Within r²SCAN, the recoil ejection of O from the surface of α-quartz SiO2(10-10) with 7.6 vicinal silanols per nm² (O atom 1.12 Å below the topmost atom, with 2 O-Si bonds to the surface, recoil along the outward surface normal, 1.31 nm² cell, 0 K) (remark: not checked against measurements) is found to have an energy to remove a neutral O atom to infinity without relaxation of 9.49 eV.

Within PBEsol on r2SCAN geometries, the recoil ejection of HfF from the surface of m-HfO2(001), bare and reconstructed, then with O replaced by 2 F at 5.7 per nm² (outward normal recoil of the whole HfF group, 3 Hf-O and 3 Hf-F bonds to the surface, Hf 1.69 Å below the highest atom, 1.06 nm² cell at 0 K) (remark: not checked against measurements) is found to have an energy to remove a neutral HfF fragment to infinity without any relaxation of 20.30 eV.

The recoil ejection of MoN from the surface of N-modified Mo(110) (4.8 N nm⁻² added to the bare surface) (outward kick normal to the surface on all of MoN including shared ligands, 10 Mo-Mo, 1 Mo-N, 2 N-Mo bonds to the surface, Mo 0.94 Å below the highest atom, A = 0.84 nm², T = 0 K) was studied in r²SCAN (remark: this method missed its lab check on differences between elements' cohesive energies), where its energy to remove a neutral MoN fragment to infinity without any relaxation equals 11.34 eV.